1. monoclinic niobium diarsenide (001) deposited on monoclinic CuAl (101̄): r2SCAN+rVV10 work of separation 2.65 J/m², shortest distance across 2.39 Å, contact potential -0.476 eV
2. cubic platinum (110) deposited on cubic zirconium oxysulfide (110): r2SCAN+rVV10 (remark: this method failed a lab check: work of separation) work of separation 2.04 J/m²
3. cubic iron (110) deposited on orthorhombic potassium niobate (010): r2SCAN+rVV10 (remark: this method failed a lab check: work of separation) work of separation 1.61 J/m²
4. tetragonal TaNi₂ (001) deposited on cubic ZrRh₃ (100): r2SCAN+rVV10 work of separation 4.55 J/m², shortest distance across 2.34 Å, contact potential 0.405 eV
5. orthorhombic scandium aluminate (100) deposited on monoclinic scandium niobate (110): r2SCAN+rVV10 work of separation 1.83 J/m², shortest distance across 1.99 Å, interface dipole -0.299 eV
6. Fm-3m Li2S(110) on Cmcm Sr2Ta2O7(010): r2SCAN+rVV10 work of separation 1.06 J/m², shortest distance across 2.06 Å, interface dipole 1.41 eV
7. rhombohedral thallium(I) oxide (0001) deposited on rhombohedral NaErS₂ (0001): r2SCAN+rVV10 work of separation 0.293 J/m², shortest distance across 3.05 Å, interface dipole 0.775 eV
8. R-3m KSmS2(0001) on P-3m1 La2O3(0001): r2SCAN+rVV10 work of separation 0.304 J/m², shortest distance across 2.90 Å, interface dipole -1.08 eV